First-principles data

Li2TlAsI6 (#148) by WC → average volume per atom 36.1 Å³/atom
LaY2Cd3 (#164) by WC (remark: doubtful: it includes the strain energy of another functional's geometry) → formation enthalpy -0.34 eV per atom